Computed values

SnCrO₄ (P2₁/c) by r²SCAN+U -> bulk modulus 222 GPa